Computed values

[WC] scandium aluminum nitride (Sc2AlN3) in C2/m: theoretical minimum vertical band gap = 1.248 eV